Calculations on the SnCl2 + SiH(CH3)3 → SnHCl + SiCl(CH3)3 ligand-exchange transition state in the gas phase (singlet path) with ωB97X-D3(BJ) yield a Sn-Cl distance (breaking bond) of 2.53 Å, a Sn-Cl Mayer bond order (breaking bond) of 0.57, a Si-H distance (breaking bond) of 1.78 Å, a Si-H Mayer bond order (breaking bond) of 0.39, a Sn-H distance (forming bond) of 1.85 Å and a Sn-H Mayer bond order (forming bond) of 0.53. Calculations on GaSb (F-43m) with Ca replacing 3.12% of the Ga atoms (5.5×10²⁰ cm⁻³) (periodic array of neutral dopants, at the undoped r2SCAN+rVV10 lattice, site symmetry 3m, no spin-orbit coupling) with LAK on r2SCAN geometries (remark: not checked against measurements; another form is close in energy, and other methods may prefer it) yield a Fermi level below the valence band edge (undoped host with as many holes in rigid bands) of 0.255 eV and a density of states at the Fermi level (undoped host with as many holes in rigid bands) of 3.4e+21 per eV per cm³. With r²SCAN, we obtain for a Ga atom (bonded to 4 O; 3.55 Å from the defect) at an O vacancy holding two H (charge +2; as one H on metal and a hydroxyl; the missing O was bonded to 1 Ga and 3 Zn; nearest metals Zn at 1.7 Å, Zn at 2.0 Å, Zn at 2.9 Å, Ga at 3.0 Å and Zn at 3.1 Å) in amorphous Ga-Zn oxide (Ga:Zn = 1:2) (remark: such values missed their lab check; a learned potential made the glass; includes a lasting rearrangement of the glass; the sign means little, as η is near 1) a quadrupole coupling C_Q of ⁷¹Ga of -8.4 MHz and a field-gradient asymmetry η of 0.98. With ωB97M-V//r2SCAN+rVV10, we obtain for the reaction O-H* + SiH2Cl2 → O-SiH2Cl* + HCl (first ligand exchange) on hydroxylated wurtzite ZnO(10-10), with 3.0 terminal OH, 3.0 bridging OH and 3.0 H2O per nm² (1.34 nm² cell) (remark: not checked against measurements) an adsorption energy before reaction (negative if bound) of -1.09 eV, a reaction energy (from the separated reactants to the separated products) of -0.45 eV, a reaction energy (from the separated reactants to the separated products, at the best site found) of -0.52 eV, a reaction energy (from the separated reactants to the adsorbed products, before desorption) of -0.71 eV and a desorption energy of the gaseous product of 0.26 eV.